We ran DFT-r2SCAN on O vacancy in amorphous Ga–Zn–O with a cation ratio Ga:Zn of 1:2 (EF = E_CBM, μ = ½E(O2)) (remark: a learned potential made the glass; not checked against measurements) and found that its standard deviation over sites of the formation energy (charge +2) is 0.57 eV. When H interstitial in amorphous In-Mg-Zn-O (In:Mg:Zn = 3:1:2) (EF = E_CBM, μ = ½E(H2)) is calculated with DFT-r2SCAN (remark: a learned potential made the glass; not checked against measurements; some of its traps are shallow in r2SCAN, and may ionise in a larger cell), the standard deviation over sites of the formation energy (charge -1) is 0.42 eV.